A 2D sheet of ZrS2I2 (C2/m, monoclinic) (1-layer) was studied in HSE06+D3, where its valence band maximum below the vacuum level equals 6.73 eV.
Within HSE12, the (100) surface of Pb2SeTe (Pmmn) (17.7 Å film) is found to have a valence band maximum below the vacuum level of 4.95 eV.
Within HLE16, the (100) facet of ThLa2CaN4 (I4/mmm, tetragonal) (5.1 Å thick film) is found to have a valence band maximum below the vacuum level of 3.38 eV.
A neutral vacant tin site (next to 6 S) in a sheet of PtSn2S5Se (27-atom supercell) was studied in HSE06 (remark: doubtful), where its valence band maximum below the vacuum level equals 6.02 eV.
A sheet of HgGaTeI was studied in HISS (remark: doubtful), where its valence band maximum below the vacuum level equals 6.26 eV.
The (100) surface of SrTe2 (I4/mcm) (13.8 Å film) was studied in mBEEF, where its valence band maximum below the vacuum level equals 5.05 eV.
A 2D sheet of ZnSr2O2I2 (I4/mmm, tetragonal) (1-layer) was studied in HSE06+D3, where its valence band maximum below the vacuum level equals 6.16 eV.
The (10-11) facet of YLaO3 (R-3, rhombohedral) (9.8 Å thick film) was studied in PBEsol, where its valence band maximum below the vacuum level equals 4.11 eV.
Within PBEsol, the (100) facet of CoNaF3 (Pnma, orthorhombic) (8.4 Å thick film) (remark: not the ground state) is found to have a valence band maximum below the vacuum level of 4.86 eV.
A 2D sheet of YPSe4 was studied in HISS+SOC, where its valence band maximum below the vacuum level equals 6.91 eV.
Within HSE12s, zinc incorporated on the cadmium sublattice in a sheet of CdBr2 (1/12 substitution) is found to have a valence band maximum below the vacuum level of 8.26 eV.
The (010) facet of SnCdPb3Te5 (Cm, monoclinic) (4.5 Å thick film) was studied in HSE06, where its valence band maximum below the vacuum level equals 5.32 eV.
The (11-20) facet of HfCaN2 (R-3m, rhombohedral) (11.4 Å thick film) was studied in HSE06, where its valence band maximum below the vacuum level equals 3.54 eV.
A sheet of AgP2BiSe6 (R-3) (2 layers) was studied in LDA, where its valence band maximum below the vacuum level equals 5.68 eV.
Within r²SCAN+D3(BJ), the (10-10) facet of TiMgN2 (R-3m, rhombohedral) (3.5 Å thick film) is found to have a valence band maximum below the vacuum level of 4.02 eV.
The (11-20) facet of Ga4BAs3Sb2 (R3m, rhombohedral) (4.0 Å thick film) was studied in r2SCAN, where its valence band maximum below the vacuum level equals 5.30 eV.
The (001) surface of cotunnite PbCl2 (Pnma) (19.9 Å film) was studied in LDA, where its valence band maximum below the vacuum level equals 6.96 eV.
Within r2SCAN, the (010) facet of HfCu2S3 (P21/m, monoclinic) (9.1 Å thick film) is found to have a valence band maximum below the vacuum level of 5.19 eV.
Within r2SCAN, the (11-20) facet of AlIn3As2Sb2 (P3m1, trigonal) (10.9 Å thick film) is found to have a valence band maximum below the vacuum level of 4.95 eV.
A 2D sheet of Ga3InTeSe3 (Cm, monoclinic) (2-layer) was studied in SCAN+rVV10 (remark: doubtful), where its valence band maximum below the vacuum level equals 5.52 eV.
Within LAK, the (101) facet of Pd2La2O5 (P42/m, tetragonal) (8.5 Å thick film) is found to have a valence band maximum below the vacuum level of 4.76 eV.
Within rVV10, a 2D sheet of HfSnSe3 (P21/m, monoclinic) (1-layer) is found to have a valence band maximum below the vacuum level of 5.18 eV.
Within HISS, the (010) surface of CuBiO2 (C2/m) (5.4 Å film) is found to have a valence band maximum below the vacuum level of 5.61 eV.
Within r²SCAN+rVV10, the (11-20) surface of Ta2RuNiSi2 (R3m) (4.1 Å film) is found to have a valence band maximum below the vacuum level of 4.40 eV.
Within LDA, a 2D sheet of ZnSnSe2 (P63mc, hexagonal) (1-layer) (remark: doubtful) is found to have a valence band maximum below the vacuum level of 6.40 eV.
Within r²SCAN+rVV10+SOC, a 2D sheet of SnZr4Se10 is found to have a valence band maximum below the vacuum level of 6.00 eV.
Within PBEsol, the (100) facet of IrSiTe (P21/c, monoclinic) (5.8 Å thick film) is found to have a valence band maximum below the vacuum level of 5.25 eV.
Neutral zinc on the bromine site in a sheet of ZnBr2 (36-atom supercell) was studied in r2SCAN (remark: doubtful), where its valence band maximum below the vacuum level equals 5.30 eV.
Within rSCAN, the (010) surface of Pb5S3Te2 (R-3m) (8.7 Å film) is found to have a valence band maximum below the vacuum level of 4.82 eV.
Within r2SCAN, the (11-20) surface of GaAl2As3 (P3m1) (8.0 Å film) is found to have a valence band maximum below the vacuum level of 5.51 eV.
The (010) facet of Cu2MgSiSe3Te (Cm, monoclinic) (12.2 Å thick film) was studied in optPBE-vdW, where its valence band maximum below the vacuum level equals 5.55 eV.
Within PBEsol, the (100) surface of Cu2AlBSe4 (I-4) (10.8 Å film) is found to have a valence band maximum below the vacuum level of 5.49 eV.